Simulation summary

| formula | functional | remark | result |
|---|---|---|---|
| Hf2Si–4H-SiC(000-1) interface | DFT (r2SCAN) | - | interface energy 1.76 J/m² |
| PdSi–CdS(10-10) interface | DFT (r2SCAN) | - | interface energy 0.86 J/m² |
| Mo0.5W0.5Se2 on MoSSe | r²SCAN+rVV10 with HSE06 band edges | this method failed a lab check: barrier for holes | VBO (bottom layer relative to the top layer) -0.160 eV |
| La0.5Y0.5Ga0.5In0.5O3–YScO3 heterointerface (substrate: YScO3(001)) | a dielectric-dependent hybrid+SOC | - | VBO (first layer relative to the second layer) -0.007 eV; calculated energy gap of the first layer 5.411 eV; calculated energy gap of the second layer 6.718 eV |
| I4/mmm ZrH2(101) on I4/mmm Ba4As2O(101) | r²SCAN+rVV10 | this method failed a lab check: work of separation | work per unit area to separate the interface into two free surfaces 0.86 J/m² |
| a-P0.8Hf0.2O1.75N0.44/3C-SiC | DFT (r2SCAN) | a learned potential made the glass; this method failed its lab check | insulator mass density ρ 3.095 g/cm3; insulator ε∞ 2.506 |
| R-3m PdCoO2(01-12) on Pnma SnSe(100) | r²SCAN+rVV10 | this method failed a lab check: work of separation | work per unit area to separate the interface into two free surfaces 0.72 J/m² |
| Cu(111)–LiGaO2(010) interface | r²SCAN+rVV10 | this method failed a lab check: a work of adhesion's change between two substrates | reversible work per unit area to separate the interface into two free surfaces 1.30 J/m²; W_adh (upper limit 2 × metal surface energy) 1.30 J/m²; angle of contact 107 degrees |
| Ir3Pt/a-Al2O3 interface | r²SCAN with HSE06 band edges | a learned potential made the glass; doubtful | p-type barrier height 3.168 eV |
| tetragonal In(101)/rhombohedral CaSnF6(01-12) | r²SCAN+rVV10 with HSE06 band edges | this method failed a lab check: a barrier's change between two metals on one substrate | n-type barrier height 0.42 eV; p-type barrier height 7.55 eV |
| LuTa on amorphous Al2O3 | r²SCAN with HSE06 band edges | a learned potential made the glass; doubtful | p-type barrier height 4.803 eV |
| orthorhombic Cu2CdGeS4(010)/cubic PbSe(111) heterostructure | r²SCAN+rVV10 with HSE06 band edges | - | VBO (film relative to the substrate) -1.51 eV |
| monolayer MoTe2 on W(110) | r²SCAN+rVV10 | - | ideal work of separation (unrelaxed) 1.524 J/m²; vertical separation dz at the interface 2.645 Å; contact work function 5.101 eV; vacuum level change (sheet-covered minus bare surface) -0.835 eV |
| 1L-MoxW1−xSe2 (x = 0.25)/1L-WTeS | HSE06 with r²SCAN's spin-orbit shift | - | calculated energy gap of the bottom layer 1.649 eV; calculated energy gap of the top layer 1.741 eV |
| P63/mmc WS2(0001) on R-3m GeSb2Te4(0001) | r²SCAN+rVV10 | - | work per unit area to separate the interface into two free surfaces 0.27 J/m²; shortest film–substrate distance 3.53 Å; interface dipole potential 0.06 eV |
| cubic RuAl(110)/SiC(110) (F-43m) | r²SCAN+rVV10 with HSE06 band edges | this method failed a lab check: a barrier's change between two metals on one substrate | n-type barrier height 0.87 eV; p-type barrier height 1.35 eV |
| Hg0.5Cd0.5Te/Zn0.0625Cd0.9375Te on CdTe(001) | HSE06+SOC | - | CBO (second layer relative to the first layer) 0.603 eV; VBO (first layer relative to the second layer) 0.240 eV; calculated energy gap of the first layer 0.425 eV; calculated energy gap of the second layer 1.268 eV |
| cubic InTe(111)/rhombohedral MgPSe3(0001) interface | r²SCAN+rVV10 | this method failed a lab check: work of separation | work per unit area to separate the interface into two free surfaces 0.21 J/m² |
| cubic C(110)/trigonal CaZn2As2(0001) heterostructure | r²SCAN+rVV10 with HSE06 band edges | - | VBO (film relative to the substrate) -1.21 eV; CBO (film relative to the substrate) 2.89 eV |
| Cmcm InVO4(010) on R-3m KLaO2(0001) | r²SCAN+rVV10 | - | work per unit area to separate the interface into two free surfaces 0.40 J/m²; shortest film–substrate distance 2.68 Å; interface dipole potential 3.64 eV |
| Pm-3m PrHg(110) on C2/c Y2SiO5(20-1) | r²SCAN+rVV10 | - | shortest film–substrate distance 2.35 Å; interface dipole potential 0.84 eV |
| MnTa on amorphous ZrO2 | DFT (r2SCAN) | a learned potential made the glass; this method failed a lab check: effective work function on HfO₂ | eWF 3.881 eV |
| P-3m1 Ba3MgNb2O9(11-20) on Fm-3m Mg2Sn(110) | r²SCAN+rVV10 with HSE06 band edges | - | VBO (film relative to the substrate) -3.80 eV; CBO (film relative to the substrate) 0.42 eV |
| VIr–ZnO(0001) interface | r²SCAN with HSE06 band edges | this method failed its lab check | n-type barrier height 0.23 eV; p-type barrier height 2.27 eV |